formula, method, remark, electronic contribution to the dielectric constant, static relative permittivity
melt-quenched amorphous (Al₂O₃)₀.₆₄(P₂O₅)₀.₂₅(B₂O₃)₀.₁₁, r2SCAN+rVV10, a learned potential made the glass, 2.51, 6.20
melt-quenched amorphous Ge₄₁Sb₇Se₂₈S₂₄, r2SCAN+rVV10, a learned potential made the glass, 10.2, 23.5
melt-quenched amorphous (SnO₂)₀.₇₁(HfO₂)₀.₂₉, r2SCAN+rVV10, a learned potential made the glass, 4.24, 16.3
melt-quenched amorphous Si₀.₇₆Ca₀.₂₄O₁.₃₂₄N₀.₂₉₁, r2SCAN+rVV10, a learned potential made the glass, 2.74, 7.17
melt-quenched amorphous (SiO₂)₀.₈₉(MgO)₀.₁₁, r2SCAN+rVV10, a learned potential made the glass, 2.21, 4.41
amorphous As46Se54, r2SCAN+rVV10, a learned potential made the glass, 8.80, 12.4
melt-quenched amorphous Ge₁₃Sb₃₅Te₂₅Se₂₇, r2SCAN+rVV10, a learned potential made the glass, 16.6, 36.1
melt-quenched amorphous (ZrO₂)₀.₆₀₂(Al₂O₃)₀.₁₆₉(HfO₂)₀.₁₉₃(Nb₂O₅)₀.₀₃₆, r2SCAN+rVV10, a learned potential made the glass, 4.32, 20.0
melt-quenched amorphous Ge₂₀As₂₆Se₅₄, r2SCAN+rVV10, a learned potential made the glass, 7.66, 10.2
melt-quenched amorphous titanium aluminum oxide (Ti0.82Al0.18O1.91), r2SCAN+rVV10, a learned potential made the glass, 5.14, 25.4
"melt-quenched amorphous Si₅₆N₁₅H₂₉ (at.%, 2.368 g/cc)", r2SCAN+rVV10, a learned potential made the glass, 11.7, 15.9
amorphous Ta64Zr20Ti16 oxide, r2SCAN+rVV10, a learned potential made the glass, 4.54, 21.1
melt-quenched amorphous (TiO₂)₀.₉₁(SiO₂)₀.₀₉, r2SCAN+rVV10, a learned potential made the glass, 5.26, 28.0
melt-quenched amorphous Hf₀.₇₉Si₀.₂₁O₁.₇₉₇N₀.₁₃₅, r2SCAN+rVV10, a learned potential made the glass, 4.07, 16.1
melt-quenched amorphous (La₂O₃)₀.₂₉(TeO₂)₀.₇₁, r2SCAN+rVV10, a learned potential made the glass, 4.04, 19.5
melt-quenched amorphous (SiO₂)₀.₇₅₄(Al₂O₃)₀.₀₉₃(CaO)₀.₁₅₃, r2SCAN+rVV10, a learned potential made the glass, 2.36, 6.02
melt-quenched amorphous (Al₂O₃)₀.₄₃₉(HfO₂)₀.₅₆₁, r2SCAN+rVV10, a learned potential made the glass, 3.47, 12.5
melt-quenched amorphous (Bi₂O₃)₀.₄₉₂(WO₃)₀.₃₀₅(Nb₂O₅)₀.₁₀₂(Ta₂O₅)₀.₁₀₂, r2SCAN+rVV10, a learned potential made the glass, 4.57, 27.4
melt-quenched amorphous SiO₁.₁₇₂N₀.₅₅₂, r2SCAN+rVV10, a learned potential made the glass, 2.75, 5.20
melt-quenched amorphous As₆Se₉₄, r2SCAN+rVV10, a learned potential made the glass, 7.73, 9.90
melt-quenched amorphous (Al₂O₃)₀.₇₂₄(ZrO₂)₀.₂₇₆, r2SCAN+rVV10, a learned potential made the glass, 3.17, 10.5
melt-quenched amorphous Si₀.₆₈Y₀.₂B₀.₁₂O₀.₅₆₆N₀.₈₄₉, r2SCAN+rVV10, a learned potential made the glass, 3.58, 9.01
melt-quenched amorphous Ge₁₇Sb₃₃S₅₀, r2SCAN+rVV10, a learned potential made the glass, 10.1, 20.5
amorphous Ge21Sn12Se67, r2SCAN+rVV10, a learned potential made the glass, 6.97, 10.9